First-principles data

When cubic CaCu3Fe2O12Sb2 (Pn-3, no. 201) is calculated with r2SCAN+rVV10, the quadrupole coupling of ¹²¹Sb is 0.57 mm/s. When monoclinic Co3Li4O16Sb2Sn3 (Cm, no. 8) is calculated with r2SCAN+rVV10, the quadrupole coupling of ¹²¹Sb is 0.79 mm/s.